DFT-LDA predicts that orthorhombic GaAl2As3 (space group C222, #21) (remark: doubtful) has a conduction-band effective mass of 0.11 m_e.
AM05+U predicts that rhombohedral ordered Mg0.25Cd0.5Zn0.25Te (space group R3m, #160) has a conduction-band effective mass of 0.09 m_e.
r²SCAN gives cubic sodium hexafluoroplatinate (space group Fm-3m, #225) a conduction-band effective mass of 1.46 m_e.
HSE gives triclinic GaAsSSe3 (space group P1, #1) a conduction-band effective mass of 0.71 m_e.
BLYP predicts that trigonal HfPt2O6 (space group P-31m, #162) has a conduction-band effective mass of 0.59 m_e.
TM predicts that trigonal KIrS2 (space group P-3m1, #164) has a conduction-band effective mass of 0.44 m_e.
MS1 predicts that trigonal Ca2GeS3 (space group P-3m1, #164) has a conduction-band effective mass of 0.38 m_e.
HSE gives cubic RaTiO3 (space group Pm-3m, #221) (remark: doubtful) a conduction-band effective mass of 0.64 m_e.